Computed values

PBEsol ΔSCF on r2SCAN+rVV10 geometries predicts that a surface Hf atom (bonded to 4 O and 2 F, and to O of the adsorbate; 1.0 Å below the adsorbate-free surface's top heavy atom) beside intact adsorbed MeOH on fluorinated (001) surface of monoclinic HfO₂ with a bridging F coverage of 7.6 nm⁻² (adsorbate coverage of 0.95 per nm²) (remark: its lab check passed, but had no case like this; one of several forms of this termination; the surface is metastable, as it has a lower form; less sure for a transition metal in a compound) has a Hf 4f7/2 BE shift from the substrate signal of 0.15 eV.